* (100)-oriented TiVO4 surface [Pmma], film 7.6 angstroms in thickness: r2SCAN+D3(BJ)-ATM net magnetic moment 0.17 μB/atom
* (100)-oriented YTiGe surface [I4/mmm], film 4.0 angstroms in thickness: r²SCAN net magnetic moment 0.59 μB/atom
* Ru3Pt2Ni [Cm], (010) surface, 4.1 Å film: r²SCAN net magnetic moment 0.72 μB/atom
* PrIrGe [Pnma], (010) surface, 4.4 Å film: GGA-PBEsol net magnetic moment 0.80 μB/atom
* (110)-oriented K3CrH6 surface [Fm-3m], film 8.9 angstroms in thickness: GGA-PBEsol net magnetic moment 0.30 μB/atom
* (110)-oriented Ti3FeIr2 surface [P4/mmm], film 8.2 angstroms in thickness: r2SCAN+rVV10 (remark: doubtful) net magnetic moment 0.19 μB/atom
* RuCo2Ni3Al6 [P2/m], (100) surface, 12.1 Å film: GGA-PBEsol net magnetic moment 0.01 μB/atom
* (100)-oriented Cr3Al4 surface [I4/mmm], film 4.5 angstroms in thickness: r²SCAN (remark: doubtful) net magnetic moment 0.95 μB/atom
* Ir8Rh, film with its surfaces parallel to the (100) planes, thickness ≈ 8 Å, indexed as {110} in the underlying cubic cell, Co substituted for the outermost Ir: MS1 net magnetic moment 0.74 μB/atom
* Pd5Ni7, (100) film, about 12 Å thick ({10-12} on the underlying hexagonal axes), with Fe for the outermost Pd: GGA-PBEsol net magnetic moment 0.77 μB/atom
* CoCrAs2 [Pmn21]: GGA-PBEsol net magnetic moment 0.53 μB/atom
* (110)-oriented TiFe2Rh surface [F-43m], film 4.2 angstroms in thickness: PBEsol+SOC (remark: doubtful) net magnetic moment 1.07 μB/atom